Compound & Symmetry & Theory & Volume [Å³/atom] \\
\hline
(As4S5)(S8)3 & P1, No. 1 & r²SCAN+rVV10 & 27.0 \\
TaRu2Zn & Fm-3m, No. 225 & r2SCAN & 14.5 \\